Simulation summary

AgPtCu10 (I4/mmm)
functional: optPBE-vdW
density of states within about 0.4 eV of the Fermi level: 0.293 states/eV per atom
energy of mixing from AgCu5 and PtCu5 in the P4/mmm structure: -1.607 meV/atom